According to B2GP-PLYP-D3(BJ)//ωB97X-D3(BJ), the gas-phase dissociative ionization e⁻ + GeF(OH) → GeF⁺ + OH + 2 e⁻ (remark: not checked against measurements) has a 0 K thermochemical threshold energy of 12.09 eV.

At the r2SCAN+rVV10 level, the ligand transfer O* + SOCl2 → O-SOCl* + Cl*, which hands Cl to a top Hf atom (originally bonded to 5 O) on clean surface of amorphous HfO$_2$ (simulation cell with a 1.19 nm² cross-section parallel to the surface) (remark: not checked against measurements; no saddle was found; one patch of a glass that a learned potential made; the barrier from the intact adsorbed state is unknown) shows a forward activation energy, relative to the initial state (IS) of 0.00 eV.

According to r2SCAN+rVV10, tetragonal (P42/nmc) Hf0.5Zr0.5O2 with Nd on 18.8% of the cation sites and compensating vacancies on 4.69% of the O sites (stress-free, one quasi-random Hf13Zr13Nd6O61 cell) (remark: the tetragonal cell is distorted, and is tetragonal only on average; nearer to cubic than to tetragonal) has a volumetric mass density of 8.008 g/cm³.

At the r2SCAN meta-GGA level, an O atom (bonded to 1 Ga and 3 Zn; to 1 Ga and 2 Zn without the defect; 3.02 Å from the defect) at an O vacancy (charge 0; the missing O was bonded to 3 Ga; nearest metals Ga at 1.5 Å, Ga at 1.7 Å, Ga at 2.7 Å, Zn at 3.1 Å and Zn at 3.2 Å) in a-Ga-Zn-O (cation ratio Ga:Zn = 1:1) (remark: not checked against measurements; a learned potential made the glass; with the core hole its sign may differ) shows an O 1s BE shift (initial state only) vs. mean O BE of the defect-free film of -0.10 eV and an initial-state O 1s core-level shift (CLS) from the same atom's binding energy in the pristine structure of 0.24 eV.

At the LDA on r2SCAN+rVV10 geometries level, an unsupported 8-cation-layer (011) slab cleaved from ferroelectric o-ZrO$_2$ (Pca21) (polar c axis, F⁻ adsorption on the positive face and F-for-O substitution on the negative face, 2 of each per 38 Å² surface cell) (remark: not checked against measurements; includes the effect of the field from its faces' net charge; it may have no barrier to the lower form; only metastable) shows an area-normalized excess energy ΔE/2A (average of both faces, relative to the crystal and free HF and H$_2$O at 0 K) of 0.659 J/m2 and an E$_{form}$ referenced to monoclinic P21/c bulk and free molecular HF and H$_2$O at 0 K of 234.5 meV per cation.

According to LAK on r2SCAN geometries, a Zn atom (neighbours O at 1.86, 1.98 and 2.05 Å; nearest metal Ga at 2.76 Å; 1.9 Å from the defect) at an O vacancy (charge +1; the missing O was bonded to 2 Ga and 1 Zn; nearest metals Ga at 1.7 Å, Zn at 1.9 Å, In at 2.8 Å, Ga at 2.8 Å and In at 3.4 Å) in InGaZnO$_4$ in the amorphous phase (remark: not checked against measurements; a learned potential made the glass; the isotropic part lacks core polarization; this form is never the stable one in HSE06) has an isotropic part of the ⁶⁷Zn hyperfine interaction of 108 MHz, a ⁶⁷Zn HFC tensor principal value of least magnitude of 95.0 MHz, a ⁶⁷Zn hyperfine principal value (intermediate in magnitude) of 101 MHz and a ⁶⁷Zn hyperfine coupling A$_{zz}$ (largest-magnitude principal value) of 129 MHz.

At the HSE06 hybrid DFT level, Si on Se's site in 2H-MoSe2 (space group P63/mmc) shows a (0/−1) CTL above the VBM of 0.65 eV and a (0/−1) CTL below the CBM of 0.77 eV.

At the LAK on r2SCAN geometries level, an O atom (bonded to 2 Ga and 1 Zn; 3.23 Å from the defect) at an O vacancy holding one H (charge +1; as H on metal; the missing O was bonded to 1 In, 1 Ga and 1 Zn; nearest metals Ga at 1.9 Å, Zn at 2.3 Å, In at 2.6 Å, Zn at 3.0 Å and In at 3.5 Å) in amorphous In-Ga-Zn oxide (In:Ga:Zn = 4:2:3) (remark: such values missed their lab check; a learned potential made the glass) shows a NQCC C_Q for ¹⁷O of 4.17 MHz.

At the LAK on r2SCAN geometries level, an H atom (of a hydroxyl; nearest O at 0.973 and 2.60 Å; its O has Zn at 2.07 Å (which has 4 O), Zn at 2.08 Å (4 O), In at 2.30 Å (5 O); H at 1.82 Å) at an O vacancy holding two H (charge +2; as one H on metal and a hydroxyl; the missing O was bonded to 3 In; nearest metals In at 2.1 Å, In at 2.2 Å, In at 2.9 Å, Zn at 3.5 Å and In at 3.6 Å) in a-In-Zn-O (cation ratio In:Zn = 1:5) (remark: such values missed their lab check, which had only other elements; a learned potential made the glass) shows a ²H quadrupole coupling constant C_Q of 0.278 MHz and an EFG asymmetry parameter η of 0.02.

At the harmonic transition-state theory on optB88-vdW//rev-vdW-DF2 level, the reaction Ru(EtCp)(dmpd)* + O* → Ru(CH3C(CH)CHC(CH2)CH3)(EtCp)* + OH* on Ru(0001) (dmpd: 2,4-dimethylpentadienyl) (remark: the same calculation in rev-vdW-DF2 missed its lab check on barriers) shows a log10 of the reverse rate constant in s⁻¹ at 300 °C, per site at unit coverages of -14.0.

At the optB88-vdW//rev-vdW-DF2 level, Si-terminated Mo$_3$Si(110) with an adlayer of (CH$_3$)$_3$CN (1.35 nm² of surface per periodic cell) (remark: not checked against measurements) shows a ΔE$_f$ per adsorbate at θ = 0.7 nm⁻² (ref. CH$_4$(g), NH$_3$(g), H$_2$(g)) of 1.71 eV, a ΔE$_f$ per adsorbate at θ = 1.5 nm⁻² (ref. CH$_4$(g), NH$_3$(g), H$_2$(g)) of 1.68 eV, a ΔE$_f$ per adsorbate at θ = 2.2 nm⁻² (ref. CH$_4$(g), NH$_3$(g), H$_2$(g)) of 1.68 eV, a ΔE$_f$ per adsorbate at θ = 3.0 nm⁻² (ref. CH$_4$(g), NH$_3$(g), H$_2$(g)) of 1.82 eV and a ΔE$_f$ per adsorbate at θ = 3.7 nm⁻² (ref. CH$_4$(g), NH$_3$(g), H$_2$(g)) of 2.27 eV.

At the rev-vdW-DF2 level, the elementary step CH$_3$C(CH$_2$)NH$_2$* + * → CH$_3$C(CH$_2$)NH* + H* on Cu(111) shows a r(N···H) of the scissile bond in the transition structure of 1.67 Å, a ν‡ (magnitude of the imaginary frequency, fixed slab) of 890 cm-1, a Bader charge on the adsorbate in the transition state (net) of -0.29 e and a zero-point vibrational energy correction to the forward reaction barrier of -0.24 eV.